Relaxed structures from a DFT study of Nb on Al's site in Al2SbAs (P-4m2)

They can include metastable forms and reference structures, such as a clean host or a free molecule. Learned potentials proposed many of the starting structures, and made any amorphous part.

A periodic cell (Al23As12NbSb12, charge +2), relaxed in HSE06 with forces of up to 0.28 eV/Å left:
48
Lattice="-4.1789 -8.3578 -5.9181 4.1789 -8.3578 5.9181 -8.3578 4.1789 5.9181" pbc="T T T"
Nb -4.174 -6.308 -4.177
As -6.349 -6.266 -2.949
Al -2.144 -12.574 -1.605
Al -6.273 -8.421 -1.569
Al -6.265 -4.137 -1.568
Al -2.089 -8.418 -1.54
Al -2.096 -4.131 -1.54
Sb 0.009 -12.603 0.034
Sb -4.191 -8.356 0.01
Sb -8.358 -4.209 0.014
Sb -4.19 -4.205 0.023
Al -4.183 -10.45 1.587
Al -8.342 -6.296 1.598
Al -4.186 -6.288 1.619
Al -0.01 -6.277 1.606
Al -8.275 -2.1 1.562
Al -4.187 -2.108 1.598
Al -0.006 -10.457 1.673
Al 0.011 -2.107 1.68
As -6.278 -10.456 2.939
As -2.111 -10.448 2.968
As -10.411 -6.29 2.984
As -6.281 -6.295 2.98
As -2.09 -6.279 2.96
As -10.358 -2.09 2.996
As -6.252 -2.11 2.985
As -2.1 -2.108 2.961
Al -6.197 -12.536 4.268
Al -6.212 -8.393 4.3
Al -2.095 -8.355 4.317
Al 2.022 -8.35 4.293
Al -6.262 -4.205 4.326
Al -2.095 -4.198 4.315
Al -6.266 -0.015 4.322
Sb -8.345 -12.516 5.903
Sb -4.167 -8.359 5.931
Sb -0.018 -8.386 5.927
Sb -8.339 -4.213 5.936
Sb -4.175 -4.19 5.909
Sb -0.018 -4.176 5.926
Sb -8.344 0.017 5.931
Sb -4.187 -0.005 5.917
Al -4.186 -6.263 7.495
Al -0.092 -6.279 7.465
Al -4.178 -2.106 7.483
As -6.249 -6.271 8.889
As -2.121 -6.286 8.888
As -6.253 -2.096 8.863

A periodic cell (Al23As12NbSb12, charge +1, net moment 1 μB), relaxed in HSE06 with forces of up to 0.15 eV/Å left:
48
Lattice="-4.1789 -8.3578 -5.9181 4.1789 -8.3578 5.9181 -8.3578 4.1789 5.9181" pbc="T T T"
Sb -4.171 -8.322 -5.871
Nb -4.178 -6.284 -4.116
As -6.405 -6.299 -2.933
Al -2.098 -12.571 -1.584
Al -6.283 -8.426 -1.578
Al -6.284 -4.165 -1.586
Al -2.072 -8.409 -1.55
Al -2.076 -4.152 -1.547
Sb 0.023 -12.597 0.036
Sb -4.186 -8.365 -0.002
Sb 0.02 -8.391 0.029
Sb -8.366 -4.208 0.012
Sb -4.191 -4.212 0
Sb 0.017 -4.18 0.034
Al -4.19 -10.459 1.584
Al -0.003 -10.482 1.637
Al -8.347 -6.297 1.603
Al -4.181 -6.291 1.605
Al 0.005 -6.286 1.611
Al -8.271 -2.102 1.571
Al -4.166 -2.115 1.587
Al 0.026 -2.087 1.638
As -6.277 -10.464 2.949
As -2.11 -10.458 2.958
As 2.09 -10.453 2.984
As -10.418 -6.292 2.989
As -6.27 -6.294 2.972
As -2.087 -6.289 2.956
As 2.101 -6.285 2.974
As -10.313 -2.101 3.013
As -6.23 -2.111 2.974
As -2.084 -2.122 2.953
Al -6.258 -12.532 4.31
Al -6.245 -8.39 4.31
Al -2.098 -8.37 4.314
Al 2.078 -8.357 4.333
Al -6.262 -4.203 4.326
Al -2.098 -4.204 4.314
Al -6.269 -0.019 4.328
Sb -4.174 -8.363 5.926
Sb -0.013 -8.385 5.919
Sb -4.177 -4.199 5.92
Sb -0.013 -4.188 5.916
Sb -4.185 -0.022 5.93
Al -4.206 -6.276 7.515
Al -0.109 -6.284 7.479
Al -4.187 -2.116 7.506
As -2.139 -6.279 8.9

A periodic cell (Al23As12NbSb12, net moment 2 μB), relaxed in HSE06:
48
Lattice="-4.1789 -8.3578 -5.9181 4.1789 -8.3578 5.9181 -8.3578 4.1789 5.9181" pbc="T T T"
As -6.401 -6.271 -2.915
Al -2.092 -12.532 -1.613
Al -6.298 -8.376 -1.595
Al -2.057 -8.366 -1.573
Al -6.306 -4.166 -1.595
Al -2.064 -4.161 -1.571
Sb -4.185 -8.352 -0.023
Sb -8.373 -4.167 0.016
Sb -4.189 -4.182 -0.025
Sb 0.016 -4.158 0.028
Al -0.006 -10.485 1.597
Al -4.189 -10.444 1.566
Al -8.355 -6.267 1.592
Al -4.174 -6.266 1.57
Al 0.007 -6.268 1.592
Al -8.303 -2.078 1.598
Al -4.163 -2.097 1.573
Al 0.02 -2.051 1.601
Nb -0.001 -14.62 1.721
As -2.107 -10.45 2.943
As -6.269 -10.448 2.942
As -6.257 -6.265 2.941
As -2.088 -6.271 2.942
As -2.082 -2.092 2.944
As 2.08 -10.46 2.953
As -10.436 -6.255 2.964
As 2.086 -6.273 2.967
As -10.323 -2.084 3.025
As -6.228 -2.09 2.962
Al -6.26 -12.536 4.297
Al -6.254 -8.357 4.293
Al -2.097 -8.361 4.301
Al 2.082 -8.369 4.305
Al -6.262 -4.184 4.315
Al -2.091 -4.18 4.301
Al -6.265 0.001 4.323
Sb -8.347 -8.37 5.881
Sb -4.177 -8.357 5.911
Sb -0.007 -8.366 5.9
Sb -8.337 -4.198 5.943
Sb -4.173 -4.179 5.912
Sb -0.005 -4.182 5.902
Sb -4.184 -0.009 5.937
Al -4.203 -6.267 7.501
Al -0.067 -6.275 7.487
Al -4.193 -2.1 7.513
As -2.122 -6.274 8.869
Sb -4.174 -4.161 11.805

A periodic cell (Al23As12NbSb12, charge -1, net moment 3 μB), relaxed in HSE06:
48
Lattice="-4.1789 -8.3578 -5.9181 4.1789 -8.3578 5.9181 -8.3578 4.1789 5.9181" pbc="T T T"
Nb -4.017 -6.266 -4.052
As -6.394 -6.272 -2.997
Al -2.09 -12.529 -1.625
Al -2.037 -8.373 -1.567
Al -6.311 -8.33 -1.632
Al -6.33 -4.212 -1.634
Al -2.053 -4.158 -1.566
Sb -0.06 -16.605 -0.011
Sb -0.043 -12.643 -0.015
Sb -8.36 -8.361 0.017
Sb 0.027 -8.404 0.045
Sb -4.193 -8.343 -0.042
Sb -8.385 -4.162 0.004
Sb -4.204 -4.19 -0.045
Sb 0.02 -4.137 0.046
Al -0.02 -10.547 1.569
Al -4.203 -10.444 1.552
Al -8.359 -6.254 1.592
Al -4.181 -6.264 1.565
Al -0.002 -6.269 1.576
Al -8.239 -2.08 1.587
Al -4.13 -2.095 1.557
Al 0.027 -1.992 1.566
As -2.119 -10.463 2.932
As 2.052 -10.476 2.946
As -6.276 -10.446 2.944
As -6.259 -6.27 2.949
As -2.095 -6.27 2.94
As -2.062 -2.079 2.939
As 2.067 -6.276 2.954
As -10.442 -6.243 2.956
As -6.177 -2.089 2.959
As -10.134 -2.083 3.113
Al -6.325 -12.529 4.33
Al -6.311 -8.361 4.325
Al -2.107 -8.372 4.294
Al 2.075 -8.377 4.294
Al -6.266 -4.182 4.316
Al -2.09 -4.17 4.297
Al -6.271 0.006 4.325
Sb -4.191 -8.359 5.902
Sb -0.017 -8.355 5.893
Sb -4.175 -4.182 5.913
Sb -0.006 -4.193 5.897
Al -4.225 -6.276 7.508
Al -0.09 -6.276 7.505
Al -4.201 -2.096 7.515
As -2.156 -6.266 8.879

A periodic cell (Al23As12NbSb12, charge -2, net moment 4 μB), relaxed in HSE06:
48
Lattice="-4.1789 -8.3578 -5.9181 4.1789 -8.3578 5.9181 -8.3578 4.1789 5.9181" pbc="T T T"
Nb -4.142 -6.271 -4.068
As -6.459 -6.275 -2.927
Al -2.061 -12.524 -1.633
Al -6.298 -8.34 -1.607
Al -2.041 -8.339 -1.586
Al -6.327 -4.199 -1.61
Al -2.052 -4.183 -1.583
Sb -0.038 -16.612 -0.035
Sb -8.363 -8.358 0.03
Sb 0.027 -8.4 0.038
Sb -4.175 -8.341 -0.03
Sb -4.188 -4.183 -0.042
Sb -8.395 -4.15 0.013
Sb 0.017 -4.137 0.046
Al -0.015 -10.554 1.558
Al -4.196 -10.449 1.556
Al -4.172 -6.253 1.568
Al 0.007 -6.27 1.579
Al -8.355 -6.244 1.599
Al -8.269 -2.08 1.614
Al -4.126 -2.094 1.57
Al 0.031 -1.981 1.567
As -2.11 -10.467 2.932
As 2.051 -10.491 2.941
As -6.27 -10.447 2.942
As -2.087 -6.269 2.946
As -6.248 -6.248 2.944
As -2.054 -2.078 2.948
As 2.073 -6.283 2.961
As -10.44 -6.229 2.959
As -6.18 -2.083 2.957
As -10.225 -2.081 3.054
Al -6.314 -12.537 4.313
Al -6.297 -8.352 4.302
Al -2.098 -8.375 4.298
Al 2.091 -8.395 4.288
Al -6.258 -4.171 4.314
Al -2.078 -4.171 4.304
Al -6.267 0.003 4.327
Sb -8.367 -8.465 5.883
Sb -4.189 -8.374 5.897
Sb -0.001 -8.359 5.893
Sb -4.168 -4.182 5.92
Sb 0.017 -4.196 5.894
Al -4.228 -6.288 7.502
Al -0.1 -6.281 7.503
Al -4.2 -2.092 7.525
As -2.162 -6.282 8.87

A periodic cell (Al23As12NbSb12, charge +2), relaxed in DD-RSH-CAM with forces of up to 0.28 eV/Å left:
48
Lattice="-4.1789 -8.3578 -5.9181 4.1789 -8.3578 5.9181 -8.3578 4.1789 5.9181" pbc="T T T"
Nb -4.174 -6.31 -4.175
As -6.349 -6.265 -2.951
Al -2.143 -12.574 -1.605
Al -6.272 -8.419 -1.573
Al -6.265 -4.138 -1.57
Al -2.09 -8.417 -1.542
Al -2.096 -4.132 -1.542
Sb 0.009 -12.607 0.036
Sb -4.191 -8.356 0.01
Sb -8.357 -4.21 0.015
Sb -4.191 -4.205 0.023
Al -4.183 -10.449 1.587
Al -8.343 -6.296 1.599
Al -4.186 -6.288 1.619
Al -0.009 -6.276 1.607
Al -8.276 -2.1 1.563
Al -4.187 -2.108 1.598
Al -0.006 -10.459 1.675
Al 0.012 -2.104 1.682
As -6.278 -10.456 2.939
As -2.112 -10.448 2.968
As -10.411 -6.29 2.985
As -6.282 -6.295 2.98
As -2.09 -6.279 2.96
As -10.358 -2.09 2.995
As -6.252 -2.11 2.985
As -2.1 -2.108 2.961
Al -6.196 -12.536 4.267
Al -6.213 -8.394 4.299
Al -2.095 -8.355 4.315
Al 2.022 -8.35 4.293
Al -6.262 -4.205 4.325
Al -2.095 -4.198 4.314
Al -6.266 -0.015 4.321
Sb -8.344 -12.514 5.903
Sb -4.167 -8.359 5.931
Sb -0.018 -8.387 5.927
Sb -8.339 -4.214 5.935
Sb -4.175 -4.19 5.908
Sb -0.019 -4.176 5.926
Sb -8.344 0.018 5.931
Sb -4.186 -0.004 5.916
Al -4.186 -6.263 7.496
Al -0.092 -6.279 7.466
Al -4.178 -2.106 7.484
As -6.249 -6.271 8.889
As -2.122 -6.286 8.889
As -6.252 -2.096 8.863

A periodic cell (Al23As12NbSb12, charge +1, net moment 1 μB), relaxed in DD-RSH-CAM with forces of up to 0.17 eV/Å left:
48
Lattice="-4.1789 -8.3578 -5.9181 4.1789 -8.3578 5.9181 -8.3578 4.1789 5.9181" pbc="T T T"
Sb -4.17 -8.319 -5.869
Nb -4.177 -6.283 -4.115
As -6.406 -6.298 -2.935
Al -2.097 -12.571 -1.584
Al -6.283 -8.425 -1.581
Al -2.073 -8.408 -1.551
Al -6.284 -4.166 -1.589
Al -2.076 -4.153 -1.549
Sb 0.023 -12.599 0.038
Sb -4.187 -8.364 -0.002
Sb 0.02 -8.391 0.029
Sb -8.366 -4.208 0.013
Sb -4.191 -4.212 0
Sb 0.017 -4.179 0.034
Al -4.19 -10.458 1.584
Al -0.003 -10.483 1.638
Al -8.347 -6.297 1.604
Al -4.181 -6.291 1.606
Al 0.005 -6.286 1.612
Al -8.27 -2.102 1.572
Al -4.165 -2.116 1.587
Al 0.026 -2.086 1.64
As -6.277 -10.463 2.949
As -2.11 -10.459 2.958
As 2.09 -10.453 2.985
As -10.417 -6.292 2.989
As -6.27 -6.294 2.972
As -2.087 -6.289 2.956
As 2.101 -6.285 2.974
As -10.312 -2.102 3.012
As -6.229 -2.111 2.974
As -2.083 -2.122 2.953
Al -6.258 -12.532 4.309
Al -6.246 -8.391 4.31
Al -2.098 -8.371 4.313
Al 2.079 -8.357 4.333
Al -6.262 -4.204 4.325
Al -2.098 -4.204 4.313
Al -6.269 -0.019 4.327
Sb -4.174 -8.362 5.926
Sb -0.013 -8.385 5.919
Sb -4.176 -4.199 5.92
Sb -0.013 -4.188 5.916
Sb -4.184 -0.022 5.93
Al -4.207 -6.276 7.516
Al -0.111 -6.284 7.479
Al -4.187 -2.116 7.507
As -2.14 -6.279 8.901

A periodic cell (Al23As12NbSb12, net moment 2 μB), relaxed in DD-RSH-CAM:
48
Lattice="-4.1789 -8.3578 -5.9181 4.1789 -8.3578 5.9181 -8.3578 4.1789 5.9181" pbc="T T T"
As -6.4 -6.271 -2.916
Al -2.093 -12.532 -1.613
Al -6.298 -8.375 -1.596
Al -2.057 -8.365 -1.573
Al -6.307 -4.167 -1.596
Al -2.063 -4.162 -1.571
Sb -4.185 -8.351 -0.024
Sb -8.373 -4.166 0.018
Sb -4.189 -4.183 -0.026
Sb 0.017 -4.157 0.028
Al -0.006 -10.483 1.601
Al -4.19 -10.443 1.566
Al -8.354 -6.267 1.593
Al -4.175 -6.266 1.57
Al 0.007 -6.268 1.593
Al -8.304 -2.078 1.601
Al -4.163 -2.097 1.573
Al 0.02 -2.051 1.603
Nb -0.002 -14.62 1.713
As -2.108 -10.451 2.943
As -6.269 -10.448 2.942
As -6.257 -6.266 2.941
As -2.088 -6.271 2.942
As -2.082 -2.091 2.944
As 2.08 -10.46 2.955
As -10.434 -6.255 2.965
As 2.086 -6.273 2.968
As -10.325 -2.084 3.025
As -6.226 -2.09 2.962
Al -6.259 -12.536 4.296
Al -6.253 -8.357 4.293
Al -2.097 -8.361 4.3
Al 2.081 -8.369 4.305
Al -6.262 -4.184 4.314
Al -2.091 -4.18 4.3
Al -6.265 0.001 4.321
Sb -8.347 -8.366 5.881
Sb -4.176 -8.357 5.911
Sb -0.008 -8.366 5.901
Sb -8.336 -4.199 5.944
Sb -4.173 -4.179 5.911
Sb -0.006 -4.182 5.903
Sb -4.185 -0.01 5.937
Al -4.204 -6.267 7.501
Al -0.067 -6.275 7.488
Al -4.193 -2.1 7.514
As -2.123 -6.274 8.868
Sb -4.173 -4.165 11.804

A periodic cell (Al23As12NbSb12, charge -1, net moment 3 μB), relaxed in DD-RSH-CAM:
48
Lattice="-4.1789 -8.3578 -5.9181 4.1789 -8.3578 5.9181 -8.3578 4.1789 5.9181" pbc="T T T"
Nb -4.019 -6.267 -4.051
As -6.397 -6.272 -3
Al -2.09 -12.528 -1.626
Al -2.037 -8.372 -1.567
Al -6.312 -8.329 -1.633
Al -6.332 -4.213 -1.635
Al -2.052 -4.158 -1.567
Sb -0.06 -16.603 -0.011
Sb -0.044 -12.645 -0.014
Sb -8.359 -8.361 0.018
Sb 0.028 -8.404 0.047
Sb -4.194 -8.343 -0.043
Sb -8.386 -4.161 0.004
Sb -4.205 -4.19 -0.047
Sb 0.021 -4.136 0.047
Al -0.02 -10.548 1.569
Al -4.203 -10.444 1.553
Al -8.358 -6.254 1.593
Al -4.181 -6.264 1.565
Al -0.002 -6.269 1.577
Al -8.235 -2.08 1.588
Al -4.128 -2.096 1.557
Al 0.028 -1.991 1.567
As -2.119 -10.464 2.932
As 2.051 -10.477 2.947
As -6.276 -10.445 2.944
As -6.259 -6.271 2.949
As -2.095 -6.27 2.941
As -2.061 -2.078 2.939
As 2.067 -6.277 2.955
As -10.442 -6.242 2.956
As -6.173 -2.089 2.959
As -10.131 -2.084 3.113
Al -6.325 -12.528 4.329
Al -6.312 -8.361 4.324
Al -2.107 -8.372 4.292
Al 2.075 -8.378 4.294
Al -6.266 -4.182 4.315
Al -2.09 -4.17 4.296
Al -6.271 0.006 4.324
Sb -4.191 -8.359 5.902
Sb -0.017 -8.355 5.893
Sb -4.175 -4.182 5.913
Sb -0.006 -4.193 5.897
Al -4.226 -6.276 7.508
Al -0.094 -6.276 7.505
Al -4.201 -2.096 7.516
As -2.158 -6.265 8.88

A periodic cell (Al23As12NbSb12, charge -2, net moment 4 μB), relaxed in DD-RSH-CAM:
48
Lattice="-4.1789 -8.3578 -5.9181 4.1789 -8.3578 5.9181 -8.3578 4.1789 5.9181" pbc="T T T"
Nb -4.142 -6.27 -4.063
As -6.463 -6.274 -2.931
Al -2.062 -12.524 -1.634
Al -6.302 -8.341 -1.608
Al -2.038 -8.34 -1.586
Al -6.329 -4.198 -1.612
Al -2.051 -4.183 -1.584
Sb -0.036 -16.609 -0.031
Sb -8.364 -8.358 0.031
Sb -4.176 -8.341 -0.033
Sb -8.395 -4.151 0.014
Sb -4.189 -4.184 -0.044
Sb 0.018 -4.138 0.045
Al -0.015 -10.553 1.56
Al -4.196 -10.448 1.556
Al -4.173 -6.254 1.569
Al 0.007 -6.27 1.581
Al -8.355 -6.245 1.6
Al -8.263 -2.081 1.613
Al -4.125 -2.095 1.57
Al 0.031 -1.983 1.568
As -2.11 -10.467 2.932
As 2.052 -10.49 2.941
As -6.27 -10.446 2.942
As -2.088 -6.27 2.946
As -6.248 -6.25 2.944
As -2.054 -2.078 2.948
As 2.074 -6.283 2.961
As -10.44 -6.23 2.958
As -6.177 -2.084 2.958
As -10.22 -2.081 3.051
Al -6.313 -12.536 4.311
Al -6.297 -8.352 4.301
Al -2.098 -8.375 4.296
Al 2.092 -8.394 4.288
Al -6.258 -4.172 4.313
Al -2.078 -4.172 4.303
Al -6.266 0.003 4.325
Sb -8.368 -8.467 5.885
Sb -4.189 -8.374 5.898
Sb -0.001 -8.359 5.893
Sb -4.168 -4.181 5.919
Sb 0.017 -4.196 5.894
Sb -8.329 -4.22 5.957
Al -4.229 -6.287 7.502
Al -0.106 -6.281 7.502
Al -4.199 -2.093 7.527
As -2.165 -6.281 8.871
